Computed values

DFT-r2SCAN run on trigonal Cr2PdTe6 (space group P-31m), external pressure of 4 GPa finished: net magnetization = 0.6 μ_B/atom